| Crystal | Space group | System | Method | Remark | ΔE relative to the Cmc21 ordered structure (56% unlike pairs) [meV per atom] |
|---|---|---|---|---|---|
| MgZn2O3 | Cmc21 | ordered Cmc21 structure with 33% unlike-atom pairs | DFT (PBE) | doubtful: it includes the strain energy of another functional's geometry | 2.423 |